DFT results

HSE06-D3(BJ)//r2SCAN+rVV10 predicts that the reaction O-H* + InMe3 → O-InMe2* + CH4 (first ligand exchange) on OH- and H-passivated Si(100)-2×1 with one of each per dimer, lined up on opposite sides of the dimer row (periodic cell with a 1.18 nm² cross section) (remark: its k-points omit Γ, so the gap may be too wide) has a calculated thin-slab Eg including surface states prior to reaction of 1.99 eV, a highest occupied level of the slab relative to the vacuum level before the reaction of -5.25 eV, a position of the initial slab's lowest empty electronic state relative to E_vac of -3.26 eV, a calculated thin-slab band gap including surface states at the transition state of 1.98 eV, a calculated E_LUMO − E_HOMO of the thin slab after the step (surface states counted, any volatile product removed) of 1.95 eV and a highest occupied level of the slab relative to the vacuum level after the reaction and removal of any gaseous product of -4.97 eV. RPBE//rev-vdW-DF2 gives CH3OH* + O* -> CH3O* + OH* on Mo (321) (remark: a lower minimum lies just before the saddle; no saddle was found on the path) a barrier along the proposed path, relative to the separately adsorbed reactants of 0.10 eV. rev-vdW-DF2 with spin-orbit coupling gives an antiparallel bilayer of PtS2 on H-MoTe2 in AbA CbA stacking (stacking written from the bottom layer up, anion sites capitalized, lattice mismatch fully accommodated by strain) (remark: not checked against measurements) a valence-band maximum (VBM) at K vs. vacuum above the slab of -5.389 eV, a contribution of layer 1 from the bottom to the valence band maximum of 97 %, a contribution of layer 2 from the bottom to the valence band maximum of 3 %, a conduction-band minimum E_CBM at fractional position 0.50 along Γ→M, with the vacuum level above set to zero of -4.791 eV, a fraction of the CBM probability density in layer 1 from the bottom of 16 % and a fraction of the CBM probability density in layer 2 from the bottom of 84 %. r2SCAN+rVV10 predicts that the reaction H(surface) + HI(g) → I(surface) + H2(g) on H-passivated Ge(111) (one H per top Ge atom) in which 0.8 H/nm² have been swapped for I (lateral cell area of 1.25 nm²) (remark: this method missed its lab check on metals) has a mean differential reaction energy over the range from zero to this coverage of -1.07 eV.